H-passivated Si(110) (one H per top-layer Si) after substitution of F for H at 4.8 nm⁻², recoil ejection of SiF from the surface, kick along the outward normal to the group SiF as a whole, which has 3 Si-Si bonds to the surface and whose Si lies 1.29 Å below the highest atom, 1.25 nm² cell at 0 K, one trajectory after a recoil of 9.502 eV / r²SCAN molecular dynamics / magnetic moment within the SiF's atomic spheres (at 8.55 fs) 0.00 μB / magnetic moment within the SiF's atomic spheres (at 17.49 fs) 0.00 μB / magnetic moment within the SiF's atomic spheres (at 27.99 fs) 0.00 μB / magnetic moment within the SiF's atomic spheres (at 41.49 fs) 0.15 μB / magnetic moment within the SiF's atomic spheres (at 56.49 fs) 0.07 μB / magnetic moment within the SiF's atomic spheres (at 75.99 fs) 0.08 μB